First-principles data

Calculations on CoPd5Bi4Se4 in #5 with r2SCAN yield an average volume per atom of 21.9 Å³ per atom.
Calculations on HgReO3 in #129 with r2SCAN+rVV10 yield an average volume per atom of 15.8 Å³ per atom.